According to r2SCAN-D4//ωB97X-D3(BJ), the gas-phase ligand exchange Nb((CH3)3CN)(N(CH3)2)3 + BCl3 → Nb((CH3)3CN)(N(CH3)2)2Cl + BCl2N(CH3)2 (remark: not checked against measurements) has a transition-state enthalpy at 298 K (relative to the separated reactants, singlet path, step 2 of 2) of -139.8 kJ/mol.
At the PBE0-D3(BJ)//ωB97X-D3(BJ) level, the gas-phase formation of MoO2ClI and TiCl3I from MoO2I2 and TiCl4 via ligand exchange (remark: not checked against measurements) shows a transition-state enthalpy at 298 K (relative to the separated reactants, singlet path, step 1 of 2) of 12.9 kJ/mol.
According to PW6B95-D3(BJ)//ωB97X-D3(BJ), the gas-phase oxidative addition Pt(CH3)2(cod) + SiH2Cl2 → Pt(SiH2Cl)(CH3)2(cod)Cl (cod: 1,5-cyclooctadiene) (remark: the same calculation in ωB97M-V missed its lab check on activation energies; part of the path wasn't followed, so the barrier may be higher) has a transition-state enthalpy at 298 K (relative to the separated reactants, singlet path) of 81.0 kJ/mol.
According to PW6B95-D3(BJ)//ωB97X-D3(BJ), the gas-phase ligand exchange RhCl3 + In(CH3)3 → Rh(CH3)Cl2 + In(CH3)2Cl (remark: not checked against measurements; a ground state's spin is unsure; part of the path wasn't followed, so the barrier may be higher) has a transition-state enthalpy at 298 K (relative to the separated reactants, singlet path) of -135.0 kJ/mol.
At the r2SCAN-D4//ωB97X-D3(BJ) level, the gas-phase formation of HfClF3 and BCl2F from HfF4 and BCl3 via ligand exchange (remark: not checked against measurements) shows a transition-state enthalpy at 298 K (relative to the separated reactants, singlet path, step 2 of 2) of -43.9 kJ/mol.
According to ωB97M-V//ωB97X-D3(BJ), the homogeneous gas-phase protolytic reaction between RuCl2(CO)3 and N2H4 producing Ru(NH2NH)Cl(CO)3 and HCl (remark: this method missed its lab check on activation energies) has a transition-state enthalpy at 298 K (relative to the separated reactants, singlet path, step 1 of 2) of -34.3 kJ/mol.
According to r2SCAN-D4//ωB97X-D3(BJ), the gas-phase reaction Ru(C2H5)Cp(CO)2 + Si(OH)(OSiH3)3 → Ru(OSi(OSiH3)3)Cp(CO)2 + C2H6 (second reactant: a molecular model of a lone silanol; surface modeled: silica) (remark: not checked against measurements; a lower saddle may exist) has a transition-state enthalpy at 298 K (relative to the separated reactants, singlet path, step 1 of 2) of 116.4 kJ/mol.
According to PBE0-D3(BJ)//ωB97X-D3(BJ), the gas-phase formation of WBr4Cl and TiBrCl3 from WBr5 and TiCl4 via ligand exchange (remark: not checked against measurements; strong spin-orbit coupling is left out) has a transition-state enthalpy at 298 K (relative to the separated reactants, doublet path, step 1 of 2) of -11.3 kJ/mol.